- ordered MgS0.8Se0.2 [I-4m2]: PBE0 calculated widest gap in the density of states around E_F 4.699 eV, calculated E_gap (HOMO-LUMO) 4.699 eV
- Si2GeO6 [C2]: PBE0@PBE calculated widest gap in the density of states around E_F 7.472 eV, calculated E_gap (HOMO-LUMO) 7.472 eV